transition-state theory on rev-vdW-DF2//r²SCAN+rVV10 gives tricarbonyl(trimethylenemethane)ruthenium adsorbed on a full inhibitor layer of 1,3-dimethylimidazol-2-ylidene (bound by IMe → C5H7N2* + ½ H2; 3.4 per nm²) on bare Cu(111) slab (1.48 nm² cell, gas at 10 Pa) (remark: not checked against measurements; with estimated vibrations) a log10 θeq of the intact molecule at 250 °C, neglecting reactions of -10.9.